Relaxed structures from a DFT study of interstitial H near the interface of amorphous Al2O3 on amorphous Si3N4

They can include metastable forms and reference structures, such as a clean host or a free molecule. Learned potentials proposed many of the starting structures, and made any amorphous part.

A periodic cell (Al52HN72O78Si54, charge -1), relaxed in r2SCAN:
257
Lattice="11 0 0 0 11 0 0 0 22.616" pbc="T T T"
Si 0.871 6.195 0.143
Si 5.832 1.129 0.214
N 6.61 2.673 0.206
O 0.105 4.736 0.226
N 4.517 4.832 0.262
N 10.721 1.921 0.4
N 0.108 10.232 0.427
O 0.005 7.518 0.511
Si 5.989 4.187 0.747
Si 10.123 8.885 0.694
Al 1.984 9.883 0.744
N 2.274 3.213 0.778
Al 8.789 2.363 0.942
O 8.604 0.556 1.093
Si 3.161 1.73 1.067
N 2.192 6.026 1.18
N 1.96 0.601 1.329
Si 3.139 4.605 1.27
Si 3.297 7.31 1.416
N 6.882 9.125 1.358
Si 0.291 0.65 1.498
N 8.762 6.034 1.648
N 6.075 0.578 1.802
N 2.469 8.675 2.022
Si 7.497 10.689 1.968
N 9.483 8.993 2.244
N 6.419 4.651 2.331
N 4.68 6.988 2.402
N 4.035 1.87 2.542
Si 5.848 8.338 2.513
Si 8.136 4.736 2.647
Si 8.649 7.484 2.606
N 8.823 3.155 2.669
Si 4.894 0.397 3.036
N 3.662 4.475 2.967
N 10.909 0.316 3.135
N 4.821 9.58 3.119
Si 5.084 5.443 3.164
N 7.088 7.475 3.339
Si 3.174 9.289 3.457
Si 9.688 10.127 3.577
N 8.078 10.772 3.627
Si 3.36 2.929 3.713
N 2.834 10.948 3.897
Si 1.319 0.833 4.049
N 1.673 2.501 3.964
N 9.509 7.212 4.016
N 0.365 4.924 4.114
Si 8.844 3.102 4.427
N 8.416 4.976 4.43
N 5.601 0.711 4.548
Si 10.151 5.818 4.673
Si 7.213 6.427 4.704
N 5.682 5.629 4.784
Si 7.208 0.429 4.968
Si 0.698 3.563 4.969
N 2.729 8.796 5.109
N 10.03 9.503 5.153
N 7.664 2.193 5.282
N 4.013 2.784 5.343
N 10.218 2.794 5.487
Si 9.335 7.966 5.558
Si 2.706 10.495 5.594
N 1.151 0.245 5.682
Si 4.884 1.383 5.901
N 7.634 7.472 5.98
N 10.247 6.677 6.199
N 7.199 10.308 6.344
Si 5.18 5.525 6.413
Si 10.864 10.419 6.357
N 1.481 3.715 6.508
Si 2.93 7.829 6.472
N 3.803 0.278 6.623
Si 3.153 3.433 6.69
N 4.613 7.24 6.699
Si 7.165 2.903 6.803
N 9.72 0.504 7.042
N 3.764 4.952 7.04
Si 7.181 8.66 7.079
N 6.039 1.638 7.188
Si 10.02 2.165 7.168
N 1.826 6.726 7.224
N 6.264 4.38 7.252
Si 0.148 6.497 7.568
N 0.43 9.428 7.627
Si 8.348 10.692 7.56
N 8.768 8.999 7.69
N 8.606 2.876 7.82
N 3.168 8.978 7.828
N 3.479 2.521 8.123
Si 0.856 3.917 8.133
Si 3.517 0.827 8.229
Si 2.915 5.833 8.238
Si 4.541 7.997 8.228
N 0.235 2.372 8.469
N 10.669 5.062 8.463
N 6.171 8.416 8.542
Si 10.147 8.858 8.63
Si 1.812 9.648 8.634
N 2.031 0.318 8.821
Si 6.248 1.11 8.837
Si 6.026 4.065 9.033
N 10.666 7.36 8.963
N 7.613 0.057 9.073
N 2.128 4.595 9.061
N 4.759 0.473 9.383
N 3.804 6.876 9.373
Si 8.276 3.235 9.485
N 6.683 2.551 9.578
Si 3.24 3.425 9.593
N 7.501 4.811 9.568
Si 1.162 1.531 9.685
Si 10.567 6.029 9.948
N 4.649 4.303 9.995
N 9.907 9.777 9.993
Si 6.179 8.43 10.283
N 1.592 9.133 10.264
Si 8.372 10.312 10.465
N 2.298 2.466 10.629
Al 3.061 8.114 10.697
N 9.317 3.043 10.836
O 6.274 6.731 10.824
N 4.688 9.094 10.819
Si 7.654 5.742 10.889
O 9.2 6.201 10.913
N 0.249 0.828 10.972
Al 4.559 5.796 11.039
Si 0.297 10.038 10.97
Si 4.567 10.838 10.967
O 0.705 5.906 11.059
N 7.471 9.01 11.181
Si 9.82 1.574 11.591
N 8.653 0.381 11.743
O 3.203 0.131 11.851
O 3.429 6.895 11.938
N 5.672 0.415 12.141
Al 2.64 1.759 12.303
Al 9.204 3.981 12.443
O 7.649 4.96 12.413
O 10.998 9.607 12.453
O 4.954 5.153 12.781
Al 0.931 5.8 12.761
Al 7.346 0.278 12.98
Al 7.309 8.445 12.978
O 3.978 2.781 13.051
O 9.815 2.32 13.202
O 1.971 4.443 13.348
O 10.544 4.716 13.257
Al 5.335 1.764 13.416
O 6.155 7.22 13.456
Al 4.296 7.264 13.466
Al 4.841 10.215 13.486
O 1.427 1.708 13.707
O 1.175 7.206 13.674
O 8.916 8.225 13.728
Al 9.911 9.732 13.733
Al 6.479 5.471 13.792
O 7.076 1.806 13.921
Al 0.611 3.359 13.919
Al 3.67 4.403 13.924
O 3.918 8.868 13.908
O 6.618 9.808 13.872
O 4.405 0.621 14.445
O 8.718 10.883 14.365
O 3.81 6.168 14.761
Al 8.79 1.711 14.892
O 0.277 9.858 14.892
Al 1.003 0.525 15.047
O 7.883 5.895 15.001
Al 0.908 8.206 14.993
O 5.929 4.282 15.139
Al 8.871 7.32 15.298
O 8.759 3.44 15.504
O 3.375 3.692 15.646
O 10.528 1.265 15.716
O 0.546 3.587 15.694
O 10.572 7.344 15.893
Al 7.58 10.238 15.88
O 2.338 0.129 16.114
Al 4.244 0.325 16.186
Al 7.448 4.562 16.162
Al 3.106 6.768 16.226
O 2.205 8.288 16.196
O 8.116 8.556 16.251
O 6.01 10.864 16.278
O 8.209 1.003 16.505
Al 4.929 3.497 16.514
O 1.765 5.688 16.584
Al 10.068 3.596 16.669
Al 1.972 3.939 16.688
O 4.804 1.817 16.936
Al 0.19 6.311 17.185
Al 6.576 1.347 17.304
Al 2.387 9.721 17.271
Al 9.979 0.809 17.38
O 6.78 3.229 17.353
O 9.8 5.215 17.363
O 6.811 5.689 17.524
O 4.157 6.817 17.625
O 4.042 10.133 17.563
H 7.632 10.292 17.569
O 9.669 2.511 18.006
O 9.811 10.105 17.972
O 4.519 4.21 18.106
Al 8.248 8.989 18.125
Al 5.856 6.983 18.186
O 1.518 3.461 18.329
O 6.313 8.598 18.338
O 0.565 0.832 18.361
O 1.48 9.282 18.671
Al 5.427 10.11 18.678
Al 6.3 4.384 18.758
O 0.862 6.455 18.798
O 8.987 7.469 18.811
O 6.529 0.545 18.925
Al 3.695 6.161 19.253
Al 0.071 10.285 19.267
Al 1.488 1.934 19.432
Al 9.18 5.792 19.356
Al 9.24 3.172 19.55
O 7.921 4.478 19.593
O 3.267 1.787 19.711
Al 4.024 3.357 19.657
O 10.352 4.514 19.791
O 5.418 6.102 19.791
Al 1.115 4.82 19.908
Al 1.323 7.821 19.875
O 2.959 4.778 20.023
O 3.14 7.653 20.005
O 8.004 9.492 20.051
O 5.705 3.425 20.186
O 4.494 10.149 20.181
Al 7.857 0.315 20.259
O 9.796 0.275 20.391
O 8.137 2.098 20.377
O 10.894 8.783 20.399
Al 9.217 8.216 20.552
O 1.401 0.527 20.719
O 1.026 3.138 20.91
Al 3.309 0.329 20.96
O 9.072 6.478 21.073
Al 7.219 3.409 21.208
O 1.145 6.321 21.159
Al 4.1 8.682 21.17
O 5.918 8.076 21.437
Al 10.905 0.509 21.676
O 6.741 0.064 21.787
Al 5.332 6.327 21.828
O 2.842 9.728 21.877
Al 7.058 9.237 22.142
O 6.832 5.262 22.204
O 8.787 3.745 22.273
O 8.866 8.789 22.253
N 4.18 1.185 22.405
Al 8.71 5.502 22.501
O 3.94 7.449 22.51
Si 0.778 3.249 22.564

A periodic cell (Al52HN72O78Si54, net moment 1 μB), relaxed in r2SCAN:
257
Lattice="11 0 0 0 11 0 0 0 22.616" pbc="T T T"
Si 5.824 1.121 0.178
O 0.11 4.731 0.241
Si 0.878 6.192 0.162
N 6.612 2.644 0.255
N 4.529 4.81 0.309
N 10.755 1.916 0.427
N 0.13 10.229 0.453
O 0.019 7.52 0.559
Si 10.138 8.887 0.717
Al 2.016 9.877 0.735
N 2.285 3.208 0.795
Si 6.003 4.173 0.78
Al 8.839 2.381 0.958
O 8.603 0.591 1.095
Si 3.183 1.736 1.06
N 2.194 6.014 1.206
N 2.003 0.59 1.346
Si 3.146 4.599 1.293
Si 3.308 7.296 1.402
N 6.803 9.261 1.35
Si 0.337 0.65 1.517
N 8.802 6.021 1.663
N 6.018 0.459 1.779
N 2.493 8.67 2.017
Si 7.557 10.735 2.007
N 9.43 9.028 2.244
N 6.445 4.642 2.36
N 4.702 6.984 2.392
N 4.081 1.873 2.535
Si 5.844 8.327 2.547
Si 8.729 7.456 2.63
N 8.852 3.157 2.688
Si 8.16 4.734 2.665
N 3.678 4.481 2.987
N 10.953 0.309 3.148
Si 4.811 0.353 3.102
Si 5.104 5.438 3.168
N 4.829 9.543 3.177
N 7.137 7.493 3.297
Si 3.173 9.251 3.47
Si 9.71 10.148 3.596
N 8.112 10.833 3.643
Si 3.394 2.939 3.722
N 2.914 10.952 3.899
N 1.709 2.5 3.969
N 9.589 7.233 4.024
Si 1.368 0.834 4.055
N 0.395 4.927 4.128
Si 8.873 3.115 4.444
N 8.442 5.003 4.437
N 5.621 0.738 4.541
Si 10.187 5.824 4.695
Si 7.228 6.442 4.694
N 5.702 5.654 4.781
Si 7.223 0.472 4.985
Si 0.728 3.566 4.982
N 2.709 8.791 5.103
N 10.05 9.519 5.157
N 7.678 2.227 5.294
N 4.039 2.804 5.351
N 10.244 2.803 5.496
Si 9.361 7.981 5.573
Si 2.754 10.484 5.618
N 1.197 0.232 5.672
Si 4.913 1.412 5.907
N 7.649 7.51 5.946
N 10.249 6.68 6.22
N 7.218 10.334 6.332
Si 5.197 5.55 6.415
Si 10.892 10.436 6.353
N 1.501 3.718 6.523
Si 2.925 7.823 6.464
N 3.84 0.3 6.626
Si 3.176 3.453 6.701
N 4.624 7.268 6.665
Si 7.184 2.94 6.819
N 9.748 0.524 7.032
N 3.779 4.977 7.034
Si 7.194 8.686 7.069
N 6.063 1.666 7.189
Si 10.038 2.186 7.182
N 1.829 6.73 7.227
N 6.283 4.414 7.264
Si 8.372 10.714 7.543
Si 0.156 6.503 7.586
N 0.444 9.439 7.618
N 8.789 9.014 7.668
N 8.626 2.902 7.829
N 3.174 9.007 7.787
N 3.509 2.548 8.136
Si 3.544 0.854 8.234
Si 0.872 3.934 8.15
Si 2.934 5.85 8.242
Si 4.561 8.027 8.191
N 0.251 2.387 8.482
N 10.675 5.072 8.482
N 6.184 8.446 8.527
Si 10.161 8.874 8.622
Si 1.826 9.673 8.614
N 2.053 0.34 8.812
Si 6.269 1.135 8.837
N 7.636 0.084 9.046
N 10.664 7.375 8.97
Si 6.041 4.102 9.056
N 2.144 4.619 9.072
N 3.828 6.91 9.324
N 4.783 0.488 9.384
Si 8.293 3.268 9.496
N 6.699 2.576 9.584
Si 3.262 3.457 9.609
N 7.521 4.836 9.589
Si 1.188 1.549 9.689
N 4.661 4.349 10.011
Si 10.534 6.048 9.958
N 9.928 9.806 9.979
N 1.607 9.143 10.236
Si 6.18 8.432 10.283
Si 8.389 10.344 10.431
N 2.312 2.491 10.635
Al 3.079 8.102 10.603
N 9.352 3.087 10.84
O 6.264 6.742 10.787
N 4.68 9.093 10.807
Si 7.642 5.756 10.93
O 9.181 6.253 10.936
N 0.281 0.839 10.985
Si 0.322 10.046 10.955
Si 4.555 10.833 10.955
O 0.666 5.93 11.079
Al 4.602 5.79 11.159
N 7.476 9.064 11.164
Si 9.849 1.612 11.572
N 8.665 0.434 11.691
O 3.191 0.142 11.825
O 3.284 6.838 11.857
N 5.655 0.377 12.155
Al 2.619 1.75 12.301
O 7.64 4.947 12.431
O 0.037 9.562 12.433
Al 9.191 4.012 12.462
O 4.946 5.071 12.797
Al 0.924 5.752 12.752
Al 7.349 0.304 12.901
Al 7.375 8.446 12.94
O 3.946 2.712 13.12
O 9.84 2.349 13.201
O 10.533 4.754 13.299
O 6.321 7.216 13.327
O 1.961 4.416 13.354
Al 5.313 1.712 13.455
Al 3.258 7.362 13.524
Al 4.835 10.138 13.463
O 1.411 1.687 13.722
O 1.396 7.208 13.694
Al 9.948 9.775 13.701
Al 6.412 5.566 13.814
O 8.957 8.293 13.789
O 3.697 8.952 13.826
O 7.061 1.773 13.93
Al 0.583 3.336 13.924
O 6.642 9.811 13.918
Al 3.687 4.366 13.954
O 8.736 10.922 14.266
O 4.494 0.516 14.509
O 3.653 6.153 14.729
Al 8.776 1.712 14.87
O 0.28 9.854 14.893
Al 0.861 8.2 15.036
Al 1.004 0.533 15.075
O 7.886 5.946 15.082
O 5.893 4.336 15.173
Al 8.803 7.409 15.357
O 8.723 3.421 15.493
Al 7.467 10.25 15.592
O 10.495 1.232 15.725
O 0.522 3.558 15.696
O 3.38 3.677 15.695
H 5.628 7.692 15.762
O 10.541 7.328 15.878
O 2.329 0.12 16.144
Al 4.257 0.263 16.235
Al 7.42 4.587 16.197
O 2.189 8.248 16.189
Al 3.081 6.704 16.283
O 8.15 8.757 16.344
O 8.156 0.874 16.454
O 6.034 10.705 16.478
Al 4.959 3.49 16.569
O 1.707 5.66 16.615
Al 10.032 3.592 16.655
Al 1.95 3.909 16.701
O 4.856 1.772 16.929
Al 0.139 6.288 17.203
Al 6.611 1.359 17.33
Al 5.84 7.256 17.261
Al 2.337 9.689 17.274
Al 9.893 0.806 17.376
O 6.776 3.245 17.371
O 9.753 5.197 17.367
O 6.759 5.752 17.525
O 3.987 10.074 17.598
O 4.133 6.8 17.654
O 9.576 2.495 17.968
O 4.514 4.216 18.136
O 9.521 10.194 18.112
Al 8.185 8.929 18.25
O 1.464 3.409 18.32
O 6.375 8.595 18.291
O 0.458 0.797 18.381
O 1.325 9.249 18.601
Al 5.441 10.08 18.625
O 0.757 6.447 18.824
O 9.025 7.473 18.848
O 6.72 0.389 18.857
Al 6.218 4.603 18.875
Al 3.803 6.193 19.303
Al 10.974 10.273 19.301
Al 1.461 1.913 19.422
Al 9.183 5.783 19.378
Al 9.173 3.186 19.506
O 7.894 4.509 19.616
O 3.251 1.786 19.693
Al 4.014 3.373 19.679
O 10.333 4.472 19.788
Al 1.099 4.815 19.908
Al 1.296 7.8 19.872
O 2.92 4.802 19.977
O 5.374 5.945 20.028
O 3.115 7.688 19.974
O 5.703 3.368 20.198
O 7.961 9.429 20.172
O 4.539 10.155 20.161
Al 7.908 0.307 20.285
O 8.134 2.093 20.376
O 10.885 8.784 20.45
O 9.776 0.232 20.484
Al 9.234 8.168 20.622
O 1.398 0.51 20.707
Al 3.326 0.328 20.93
O 1.036 3.13 20.924
O 9.098 6.446 21.105
Al 7.199 3.386 21.223
O 1.133 6.328 21.177
Al 4.114 8.668 21.153
O 5.901 8.073 21.494
Al 10.935 0.512 21.706
O 6.747 0.083 21.775
Al 5.326 6.276 21.83
O 2.878 9.743 21.869
Al 7.071 9.257 22.049
O 8.795 3.714 22.292
O 6.854 5.226 22.259
O 8.851 8.742 22.323
N 4.181 1.193 22.383
Al 8.723 5.465 22.522
O 3.901 7.418 22.486
Si 0.795 3.251 22.57

A periodic cell (Al52HN72O78Si54, net moment 1 μB), relaxed in r2SCAN:
257
Lattice="11 0 0 0 11 0 0 0 22.616" pbc="T T T"
Si 5.809 1.124 0.178
N 6.593 2.649 0.244
O 0.102 4.734 0.234
Si 0.87 6.195 0.158
N 4.517 4.814 0.296
N 10.746 1.917 0.421
N 0.115 10.231 0.456
O 0.01 7.52 0.56
Si 10.129 8.885 0.722
Al 1.998 9.873 0.743
N 2.275 3.205 0.791
Si 5.99 4.178 0.771
Al 8.837 2.38 0.95
O 8.597 0.591 1.094
Si 3.168 1.732 1.063
N 2.183 6.012 1.206
Si 3.136 4.598 1.285
N 6.794 9.26 1.347
N 1.989 0.586 1.355
Si 3.299 7.293 1.397
Si 0.323 0.651 1.517
N 8.796 6.016 1.673
N 6.012 0.459 1.778
N 2.483 8.663 2.023
Si 7.55 10.733 2.004
N 9.431 9.015 2.254
N 6.436 4.64 2.353
N 4.694 6.981 2.385
N 4.072 1.866 2.535
Si 5.836 8.323 2.542
Si 8.722 7.45 2.64
N 8.848 3.151 2.681
Si 8.152 4.725 2.667
N 3.673 4.475 2.979
Si 4.805 0.346 3.097
N 10.943 0.306 3.152
Si 5.095 5.436 3.162
N 4.822 9.538 3.175
N 7.127 7.49 3.297
Si 3.168 9.241 3.476
Si 9.707 10.136 3.603
N 8.107 10.819 3.64
Si 3.389 2.934 3.718
N 2.904 10.942 3.9
N 1.706 2.495 3.967
N 9.56 7.223 4.048
Si 1.36 0.829 4.055
N 0.386 4.926 4.134
Si 8.878 3.099 4.434
N 8.433 4.986 4.441
N 5.616 0.729 4.536
Si 10.175 5.817 4.707
Si 7.224 6.435 4.69
N 5.689 5.657 4.776
Si 7.218 0.458 4.976
Si 0.727 3.561 4.979
N 2.718 8.782 5.121
N 10.054 9.506 5.161
N 7.683 2.207 5.277
N 4.035 2.794 5.347
N 10.251 2.782 5.482
Si 9.349 7.977 5.602
Si 2.75 10.48 5.615
N 1.196 0.227 5.677
Si 4.91 1.401 5.903
N 7.633 7.488 5.956
N 10.246 6.67 6.234
N 7.212 10.313 6.32
Si 5.194 5.541 6.412
Si 10.897 10.421 6.361
N 1.503 3.715 6.52
Si 2.931 7.819 6.489
N 3.848 0.275 6.627
Si 3.176 3.443 6.698
N 4.624 7.253 6.698
Si 7.193 2.929 6.795
N 9.746 0.509 7.03
N 3.784 4.963 7.049
Si 7.181 8.67 7.066
N 6.069 1.659 7.175
Si 10.051 2.169 7.169
N 6.285 4.399 7.24
N 1.834 6.72 7.251
Si 8.37 10.692 7.527
Si 0.156 6.495 7.599
N 8.795 8.99 7.642
N 0.446 9.427 7.633
N 8.642 2.91 7.795
N 3.178 8.982 7.83
N 3.511 2.523 8.123
Si 3.547 0.832 8.229
Si 0.882 3.913 8.153
Si 4.557 8.003 8.23
Si 2.933 5.828 8.26
N 0.268 2.362 8.472
N 10.702 5.063 8.496
N 6.187 8.428 8.54
Si 10.151 8.864 8.63
Si 1.824 9.649 8.647
N 2.067 0.314 8.821
Si 6.287 1.141 8.82
N 7.612 0.049 9.018
Si 6.056 4.089 9.026
N 10.658 7.366 8.986
N 2.159 4.58 9.084
N 4.795 0.511 9.389
N 3.823 6.886 9.38
Si 8.321 3.29 9.458
N 7.522 4.858 9.544
N 6.734 2.581 9.558
Si 3.281 3.414 9.605
Si 1.197 1.518 9.692
N 4.682 4.311 9.997
Si 10.592 6.034 9.977
N 9.903 9.814 9.968
Si 6.205 8.453 10.282
N 1.596 9.148 10.282
Si 8.379 10.385 10.438
N 2.363 2.423 10.638
Al 3.072 8.125 10.7
N 9.396 3.136 10.775
O 6.3 6.763 10.832
N 4.707 9.118 10.818
Si 7.668 5.753 10.892
N 0.282 0.828 10.98
Al 4.574 5.802 11.049
O 9.225 6.189 10.95
Si 0.278 10.041 10.978
Si 4.635 10.863 10.955
O 0.741 5.933 11.078
N 7.487 9.072 11.186
Si 9.857 1.651 11.546
N 8.598 0.551 11.612
O 3.445 6.909 11.936
O 3.292 0.088 11.973
N 5.703 0.418 12.175
Al 2.646 1.757 12.342
Al 9.268 4.06 12.397
O 7.653 4.964 12.407
O 10.919 9.567 12.435
O 4.951 5.159 12.793
Al 0.954 5.817 12.788
Al 7.318 8.45 12.943
Al 7.408 0.339 12.974
O 9.952 2.425 13.099
O 3.991 2.753 13.099
O 1.969 4.419 13.338
O 10.54 4.813 13.299
O 6.173 7.219 13.443
Al 4.608 10.281 13.355
Al 5.351 1.751 13.487
Al 4.303 7.245 13.472
O 1.439 1.693 13.731
O 1.203 7.217 13.71
Al 6.496 5.459 13.796
O 8.87 8.281 13.829
Al 9.906 9.772 13.77
Al 0.558 3.35 13.88
Al 3.666 4.386 13.947
O 3.915 8.852 13.915
O 6.575 9.767 13.919
O 7.053 1.815 13.984
O 8.798 0.032 14.142
O 4.456 0.578 14.529
O 3.787 6.157 14.763
O 0.276 9.884 14.907
Al 8.679 1.631 15.007
O 7.879 5.929 15.031
Al 0.89 8.229 15.004
Al 0.955 0.57 15.083
O 5.937 4.301 15.149
Al 8.869 7.339 15.368
O 8.729 3.413 15.494
O 0.543 3.571 15.664
O 3.396 3.682 15.679
Al 6.672 9.416 15.673
O 10.473 1.271 15.761
O 10.553 7.399 15.943
H 5.654 8.03 15.881
O 2.296 0.17 16.15
Al 7.46 4.567 16.193
Al 3.044 6.766 16.207
O 2.188 8.308 16.194
Al 4.184 0.335 16.261
O 8.039 8.551 16.401
O 5.966 10.699 16.534
O 8.171 1.006 16.607
Al 4.968 3.519 16.56
Al 10.06 3.568 16.634
O 1.727 5.679 16.597
Al 1.959 3.923 16.675
O 4.878 1.805 16.938
Al 0.151 6.291 17.191
Al 6.625 1.36 17.346
O 9.758 5.201 17.319
Al 2.286 9.732 17.283
Al 9.841 0.823 17.399
O 6.761 3.302 17.405
Al 5.849 7.266 17.382
O 6.76 5.784 17.482
O 4.14 6.852 17.58
O 3.922 10.15 17.643
O 9.664 2.54 18.015
O 4.494 4.267 18.119
O 9.507 10.171 18.105
O 1.484 3.415 18.3
O 6.341 8.659 18.317
Al 8.183 8.939 18.274
O 0.448 0.774 18.388
O 1.308 9.246 18.617
Al 5.387 10.147 18.655
Al 6.225 4.593 18.846
O 0.765 6.447 18.817
O 6.673 0.419 18.895
O 8.993 7.477 18.883
Al 3.797 6.186 19.24
Al 10.945 10.259 19.292
Al 1.448 1.915 19.405
Al 9.177 5.803 19.411
Al 9.184 3.214 19.519
O 7.89 4.531 19.614
O 3.243 1.792 19.687
Al 3.999 3.382 19.658
O 10.333 4.51 19.799
Al 1.101 4.831 19.904
O 3.12 7.681 19.944
Al 1.293 7.805 19.868
O 2.921 4.816 19.971
O 5.38 5.976 19.971
O 5.689 3.387 20.18
O 7.946 9.439 20.185
O 4.513 10.166 20.192
Al 7.89 0.324 20.292
O 8.13 2.111 20.369
O 9.76 0.233 20.483
O 10.873 8.781 20.459
Al 9.222 8.177 20.642
O 1.395 0.535 20.725
Al 3.295 0.334 20.942
O 1.026 3.144 20.913
O 9.091 6.457 21.133
Al 4.087 8.665 21.149
Al 7.183 3.395 21.214
O 1.135 6.34 21.177
O 5.885 8.075 21.486
Al 10.924 0.51 21.703
O 6.736 0.09 21.78
Al 5.312 6.279 21.799
O 2.841 9.729 21.868
Al 7.054 9.262 22.044
O 6.841 5.229 22.245
O 8.782 3.717 22.292
O 8.836 8.751 22.335
N 4.165 1.185 22.39
Al 8.712 5.466 22.533
O 3.885 7.415 22.477
Si 0.787 3.253 22.559
